DFT results

compound  space group  method  volume [Å³/atom]
Fe6GeSi  P4/mmm  OFR2  10.9
MgMnF6 (magnesium manganese fluoride)  R-3, no. 148  r2SCAN+U  11.7
RaSi  Cmcm  r2SCAN  34.0
CuMn2Ti3(PO4)6  P1, no. 1  HSE06  12.3
CdGaSbTe  R3m, no. 160  r2SCAN+rVV10  31.3
FeCrO3  R3c  r2SCAN  9.8
MoGe (molybdenum germanide)  P213, no. 198  r2SCAN  15.3
LaRuSi3 (lanthanum ruthenium silicide)  I4mm, no. 107  r2SCAN  18.1